Compound & System & Functional & Remark & Binding energy per atom against free atoms (positive if bound) [eV] \\
\hline
a 6-atom Nb cluster on bare tetragonal W2N(001), of the β-Mo2N type & lowest form found, unreacted with the surface & PBEsol & the same calculation in r2SCAN+rVV10 missed its lab check; a larger cell may hold a lower, longer shape; rests on an intact structure that is metastable against reacting with the surface; the program warned about an electronic state; the surface is metastable, as it has a lower form & 7.16 \\